Computed values

Q: What does r²SCAN+rVV10 give for a neutral indium vacancy defect in In7GaP8 in F-43m, No. 216 (4a position, fractional coordinates 0, 0, 0, indium-rich environment) (remark: ends as P on In's site beside a vacancy of P)?
A: The formation energy is 3.62 eV.

Task: estimate the MS2 result for delafossite CuInO2.
Answer: calculated band gap 0.37 eV

Task: estimate the DD-RSH-CAM result for an oxygen atom occupying an arsenic lattice site in LaAs2 in Cc, No. 9 (Wyck. 4a, frac. coords. 0.2 0.38 0.1).
Answer: transition level above valence band (+1/-1) 0.63 eV and transition level below conduction band (+1/-1) 0.24 eV

Q: What does r²SCAN+rVV10 with HSE06 band edges give for a beryllium atom occupying a boron lattice site in Sn5(BF4)F9 in P21/c, No. 14 (in the growth environment that most promotes this defect)?
A: The formation energy with Fermi level at valence band top (charge 0) is 0.98 eV.

Q: What does r²SCAN with HSE06 band edges give for a lanthanum atom occupying a calcium lattice site in CaTe2O5 in P21/c, No. 14 (in the growth environment that most promotes this defect)?
A: The formation energy with Fermi level in mid gap is 0.13 eV.

Q: What does r²SCAN with spin–orbit coupling give for Ti6Fe5Pt in Cmmm, No. 65?
A: The orbital moments (spins along c, Pt) is 0.042 μB.

Task: estimate the r²SCAN with HSE06 band edges result for interstitial nitrogen in Al7BN8 in Cm, No. 8 (remark: further charges may be stable).
Answer: transition level above valence band (+3/+2) 0.74 eV

Task: estimate the r2SCAN result for In5Sb in Cmmm.
Answer: energy above hull 100 meV/atom

Task: estimate the r²SCAN with spin–orbit coupling result for Mn8N in I4/mmm, No. 139.
Answer: magnetic anisotropy constant -0.11 MJ/m³ and magnetic anisotropy energy -0.011 meV per magnetic atom

Task: estimate the r2SCAN result for NaYRuH6 in F-43m, No. 216 (at 600 kelvin).
Answer: four phonon percent of heat carrying phonons scattering 49 and tunnelling percent of conductivity 8

Task: estimate the r²SCAN with spin–orbit coupling result for VCoPt2 in P4/mmm, No. 123.
Answer: orbital moments (spins along c, V) -0.020 μB, orbital moments (spins along a, V) -0.005 μB, orbital moments (spins along a, Co) 0.054 μB and orbital moments (spins along a, Pt) 0.046 μB

Q: What does r2SCAN give for Zr5Ir3 in P63/mcm, No. 193?
A: The lowest plasmon is 13.11 eV and the width of hyperbolic range is 0.00 eV.